Calculated properties

tetragonal CaTiAu2Sn2 (I-42d), temperature: 300; r²SCAN; r2SCAN BTE lattice thermal conductivity along c at room temperature 4.80 W/m-K
La5Bi3Al8O24 (R3); at 0 K, r²SCAN; max. clamped EO coefficient rij 10.70 pm/V; maximum clamped electro-optic figure of merit n³r 115.1 pm/V; largest clamped electro-optic figure of merit n³r/ε with ε along the field 2.52 pm/V
orthorhombic ZrO(SeO3) (P212121); r²SCAN+D4; minimum optical vibrational frequency 50 cm-1; max. Gamma-point phonon frequency (incl. LO/TO splitting) 883 cm-1; total hyperbolic bandwidth 476 cm-1; lowest polar transverse optical phonon frequency ωTO 54 cm-1
rhombohedral K2YScO4 (R-3m), temperature: 300; r²SCAN; largest eigenvalue of κ_lat (r2SCAN, phonon BTE, T = 300 K) 7.29 W/m-K; average lattice thermal conductivity κL at room temperature without isotope scattering (Boltzmann transport equation, r2SCAN) 5.95 W/m-K; four-phonon (4ph) share of scattering among the phonons responsible for heat transport at room temperature from the Peierls–Boltzmann equation in r2SCAN 10.8 %; cutoff MFP giving half of the total lattice thermal conductivity at room temperature by the BTE with the r2SCAN meta-GGA 12.3 nm; lattice thermal conductivity along the a axis at room temperature from the Boltzmann transport equation with r2SCAN 7.29 W/m-K; phonon thermal conductivity along b at room temperature from r²SCAN Boltzmann transport calculations 7.29 W/m-K